First-principles data

Within r²SCAN+rVV10 with HSE06 band edges, substitutional C on the Bi site in BaMg5Bi4 (P-3m1) (Wyckoff position 2d (1/3, 2/3, 0.4), most favorable growth conditions for the defect) is found to have a ΔH_f (E_F = E_VBM + E_g/2) of 2.04 eV. Within DFT-HSE06, a NiMn4O8(20-1) slab (C2/m) (terminated by half a layer of Ni over 2 O, from the bulk band edges) is found to have an electron affinity of 3.41 eV. Within DFT-r2SCAN, an inverse spinel Zn2SnO4(101) slab (Imma) (terminated by half a layer of Zn over Zn and 4 O, from the bulk band edges) is found to have a VBM depth below vacuum of 5.18 eV. Experimentally, Zn2SnO4 (Fd-3m) has an ionisation energy of 7.94 eV. a Cu2MgSnTe4(001) slab (I-4) (terminated by half a layer of CuSn over 2 Te, from the bulk band edges) was studied in DFT-HSE06, where its VBM depth below vacuum equals 5.40 eV. An isolated Si impurity in CaGaN (P4/nmm) was studied in DFT-r2SCAN (remark: it replaces Ga), where its enthalpy of solution at saturation equals 1.84 eV and its relaxation volume ΔV_rel equals -3.2 Å³ per solute atom. Within r²SCAN with HSE06 band edges, substitutional Si on the Al site in ordered Ga0.2Al0.8P (Imm2) (Wyckoff position 4d (0, 0.4, 0), growth conditions most favorable for the defect) is found to have a ΔH_f (E_F = E_VBM + E_g/2) of -0.10 eV. TiGeSe4 (Cmc21) was studied in r²SCAN+rVV10, where its exfoliation energy equals 21.8 meV/Å^2, its energy cost per atom of exfoliating a layer equals 67 meV atom⁻¹, its ionization potential (IP) of the isolated layer equals 5.22 eV and its χ (monolayer) equals 4.39 eV. Within r²SCAN+rVV10 with HSE06 band edges, substitutional N on the Se site in ordered Cd0.5Zn0.5Se (Pmn21) (Wyckoff position 2a at (0, 0.44, 0.13), chemical potentials most favourable to the defect) is found to have a ΔH_f (E_F = E_VBM + E_g/2) of 2.31 eV. A S monovacancy in rock-salt MgS (Fm-3m) (at the chemical potential limit most favorable to the defect) was studied in r²SCAN with HSE06 band edges (remark: further charges may be stable), where its formation energy (charge +2, Fermi level at VBM) equals -3.32 eV, its formation energy (charge +1, Fermi level at VBM) equals -1.23 eV and its formation energy (charge 0, Fermi level at VBM) equals 1.40 eV. The random-alloy phase of MgTe0.378Se0.622 (F-43m) was studied in r²SCAN+rVV10, where its ⟨d_NN(Mg–Te)⟩ equals 2.76 angstrom and its ⟨d_NN(Mg–Se)⟩ equals 2.59 angstrom. A neutral Y monovacancy in YMoO3 (Pnma) (Y-rich chemical potentials) was studied in r²SCAN+U, where its ΔM_tot equals 1 μ_B. A defect pair of substitutional B on the Mg site and substitutional Ti on the Mg site in rock-salt MgO was studied in DFT-r2SCAN (remark: B_Mg–Ti_Mg(-2) has rearranged away from the named sites; the host may rearrange around B_Mg–Ti_Mg(-2); some electrons of B_Mg–Ti_Mg(-2) may be the host's own; B_Mg–Ti_Mg(-3) can rearrange into a lower defect; B_Mg–Ti_Mg(-3) has rearranged away from the named sites; the host may rearrange around B_Mg–Ti_Mg(-3); some electrons of B_Mg–Ti_Mg(-3) may be the host's own; B_Mg–Ti_Mg can rearrange into a lower defect), where its ε(-2/-3) − E_v equals 5.35 eV. a Sr14Al8Ge3(01-12) slab (R-3) (terminated by 2 Sr over Al, from the bulk band edges) was studied in DFT-HSE06, where its VBM depth below vacuum equals 2.90 eV. A random alloy of V0.5Al1.5O3 (R-3c) was studied in DFT-HSE06, where its calculated band gap equals 2.93 eV. K_i migration in MoS2 (P63/mmc) (bulk 2H, singly positive) was studied in DFT-r2SCAN (remark: r2SCAN's barrier changed by -0.35 eV from the smaller supercell to the larger, so it may not be converged in the cell's size), where its ΔE_m for migration in the (0 0 1) plane equals 1.37 eV. Within DFT-HSE06, interstitial C in 15R-SiC is found to have an ε(+2/+1) − E_v of 0.83 eV, an E_c − ε(+2/+1) of 2.03 eV, an ε(+1/0) − E_v of 1.58 eV, an E_c − ε(+1/0) of 1.27 eV, an ε(0/-1) − E_v of 2.56 eV and an E_c − ε(0/-1) of 0.29 eV. The (001) surface of Sr4Ru3O10 (Cmce) (ending in 3 O over Sr4Ru3O4) was studied in DFT-r2SCAN, where its electron work function equals 4.02 eV. Within DFT-HSE06, the B–vacancy pair in cubic diamond (C) is found to have an association energy (p-type limit, E_F = E_v, > 0 is attractive) of 3.07 eV, an association energy (E_F = E_v + E_g/2, > 0 is attractive) of 1.00 eV and an association energy (neutral pair from neutral constituents, > 0 is attractive) of 3.24 eV. Within DFT-r2SCAN, the (101) surface of CaAgSb (Pnma) (ending in Sb over Ca) is found to have a scalar surface stress ½ Tr f (positive if tensile) of 0.5 N/m. Within DFT-HSE06, a defect pair of substitutional Be on the Al site and substitutional Li on the Al site in 2H-AlN is found to have an association energy ((Be_Al-Li_Al)⁺¹ formed from Be_Al⁰ + Li_Al⁺¹, > 0 is attractive) of 0.26 eV, an association energy ((Be_Al-Li_Al)⁰ formed from Be_Al⁰ + Li_Al⁰, > 0 is attractive) of 0.31 eV, an association energy ((Be_Al-Li_Al)⁻¹ formed from Be_Al⁻¹ + Li_Al⁰, > 0 is attractive) of 0.38 eV, an association energy ((Be_Al-Li_Al)⁻² formed from Be_Al⁻¹ + Li_Al⁻¹, > 0 is attractive) of -0.11 eV and an association energy ((Be_Al-Li_Al)⁻³ formed from Be_Al⁻¹ + Li_Al⁻², > 0 is attractive) of -1.11 eV. a Zr2Ir(110) slab (I4/mcm) (terminated by half a layer of Zr over Zr) was studied in DFT-r2SCAN, where its surface energy per unit area equals 1.89 J m-2. Within DFT-r2SCAN, an YCo2In(100) slab (Pmma) (terminated by half a layer of Co over YCoIn) is found to have a scalar surface stress ½ Tr f (positive if tensile) of 2.1 N/m. Interstitial Cu in anti-ReO3 Cu3N was studied in r²SCAN with HSE06 band edges, where its ε(+1/0) − E_v equals 0.85 eV and its E_c − ε(+1/0) equals 0.02 eV. Within DD-RSH-CAM, substitutional O on the N site in wurtzite BN is found to have an ε(+1/-1) − E_v of 5.70 eV and an E_c − ε(+1/-1) of 1.67 eV. Within r²SCAN+rVV10 with HSE06 band edges, N on S's site in MgHgCd2S4 (I-42m) is found to have an ε(+3/+2) − E_v of 0.05 eV, an E_c − ε(+3/+2) of 2.16 eV, an ε(+2/+1) − E_v of 0.41 eV, an E_c − ε(+2/+1) of 1.81 eV, an ε(+1/-1) − E_v of 0.73 eV and an E_c − ε(+1/-1) of 1.49 eV. Within DFT-HSE06, a Rb6HgSe4(10-10) slab (P63mc) (terminated by 2 Rb over Se, from the bulk band edges) is found to have a VBM depth below vacuum of 3.76 eV. BaSrAu (P3m1) was studied in r²SCAN+rVV10, where its magnetization equals 0.017 T and its spin polarization at the Fermi level equals 16 %. a RbCrO3Cl(10-1) slab (P21/c) (terminated by Cl over half a layer of O and CrO) was studied in DFT-r2SCAN, where its surface energy per unit area equals 0.13 J m-2. The (10-1) surface of Mg3ZnO4 (Cm) (ending in Mg2O2 over MgZnO2, from the bulk band edges) was studied in DFT-r2SCAN, where its electron affinity equals 2.42 eV. N_i migration in Zr2TiN (Immm) (path: the easiest) was studied in r²SCAN on a learned potential's paths, where its diffusion barrier equals 1.75 eV. Cr on Sc's site in Ba2ScO3F (I4mm) was studied in r²SCAN with HSE06 band edges, where its emission bandwidth at room temperature for electron capture by a center of charge +1 equals 0.76 eV. an ordered InAs0.5P0.5(112) slab (P-4m2) (terminated by In2AsP over In2AsP, from the bulk band edges) was studied in DFT-HSE06, where its electron affinity equals 4.48 eV.